Computed values

Ag2PtS2 in Cmc21 by a learned potential, on a structure that the potential relaxed and DFT didn't -> volume by a learned potential, on a structure that it relaxed and DFT didn't 18.14 Å³ per atom, formation energy by a learned potential, on a structure that it relaxed and DFT didn't -0.160 eV per atom, energy above rivals by a learned potential, on a structure that it relaxed and DFT didn't 73 meV per atom
MoAs in No. 187 by a learned potential, on a structure that the potential relaxed and DFT didn't -> volume by a learned potential, on a structure that it relaxed and DFT didn't 15.94 Å³ per atom, formation energy by a learned potential, on a structure that it relaxed and DFT didn't -0.293 eV per atom, energy above rivals by a learned potential, on a structure that it relaxed and DFT didn't 24 meV per atom
Sn2CoMg2 in No. 141 by a learned potential, on a structure that the potential relaxed and DFT didn't -> volume by a learned potential, on a structure that it relaxed and DFT didn't 19.57 Å³ per atom, formation energy by a learned potential, on a structure that it relaxed and DFT didn't -0.182 eV per atom, energy above rivals by a learned potential, on a structure that it relaxed and DFT didn't 46 meV per atom
Li2Si4O9 in No. 148 by a learned potential, on a structure that the potential relaxed and DFT didn't -> volume by a learned potential, on a structure that it relaxed and DFT didn't 13.72 Å³ per atom, formation energy by a learned potential, on a structure that it relaxed and DFT didn't -3.025 eV per atom, energy above rivals by a learned potential, on a structure that it relaxed and DFT didn't 40 meV per atom